Within PBE0-D3(BJ), the gas-phase reaction BCl2(NiPr2) → BCl2 + NiPr2 is found to have a reactant B-N distance to the leaving group of 1.388 angstrom, a total Mayer-Wiberg bond order to the leaving ligand of 1.35, a relaxed force constant of the bond that breaks of 657 N/m, a Bader charge of the leaving ligand in the reactant of -0.67 e and a D_e to unrelaxed fragments of 545 kJ/mol.
the gas-phase reaction BBr3(NMe3) → BBr3 + NMe3 was studied in PBE0-D3(BJ), where its reactant B-N distance to the leaving group equals 1.637 angstrom, its total Mayer-Wiberg bond order to the leaving ligand equals 0.73, its relaxed force constant of the bond that breaks equals 194 N/m, its Bader charge of the leaving ligand in the reactant equals 0.07 e and its D_e to unrelaxed fragments equals 286 kJ/mol.
Within PBE0-D3(BJ), the gas-phase reaction BMe2(NH2) → BMe2 + NH2 is found to have a reactant B-N distance to the leaving group of 1.399 angstrom, a total Mayer-Wiberg bond order to the leaving ligand of 1.38, a relaxed force constant of the bond that breaks of 637 N/m, a Bader charge of the leaving ligand in the reactant of -0.73 e and a D_e to unrelaxed fragments of 593 kJ/mol.
the gas-phase reaction B(NMe2)2 → B(NMe2) + NMe2 was studied in PBE0-D3(BJ), where its reactant B-N distance to the leaving group equals 1.402 angstrom, its total Mayer-Wiberg bond order to the leaving ligand equals 1.27, its relaxed force constant of the bond that breaks equals 597 N/m, its Bader charge of the leaving ligand in the reactant equals -0.77 e and its D_e to unrelaxed fragments equals 363 kJ/mol.
Within PBE0-D3(BJ), the gas-phase reaction BCl3(py) → BCl3 + pyridine (py: pyridine) is found to have a reactant B-N distance to the leaving group of 1.615 angstrom, a total Mayer-Wiberg bond order to the leaving ligand of 0.72, a relaxed force constant of the bond that breaks of 212 N/m, a Bader charge of the leaving ligand in the reactant of 0.08 e and a D_e to unrelaxed fragments of 248 kJ/mol.
Within PBE0-D3(BJ), the gas-phase reaction BCl2(NHtBu) → BCl2 + NHtBu is found to have a reactant B-N distance to the leaving group of 1.384 angstrom, a total Mayer-Wiberg bond order to the leaving ligand of 1.35, a relaxed force constant of the bond that breaks of 678 N/m, a Bader charge of the leaving ligand in the reactant of -0.68 e and a D_e to unrelaxed fragments of 569 kJ/mol.